Simulation summary

the transition state of the gas-phase reaction Hf(MeCp)2(CH3)2 + SiF(OH)(OSiH3)2 → Hf(OSiF(OSiH3)2)(MeCp)(CH3)2 + MeCpH, singlet path; second reactant: a molecular model of a silanol beside a fluoride; surface modeled: silica; MeCpH: 1-methylcyclopentadiene / ωB97X-D3(BJ) / Hf-C distance (breaking bond) 2.59 Å / Hf-C Mayer bond order (breaking bond) 0.74 / H-O distance (breaking bond) 1.22 Å / H-O Mayer bond order (breaking bond) 0.37 / Hf-O distance (forming bond) 2.16 Å / Hf-O Mayer bond order (forming bond) 0.47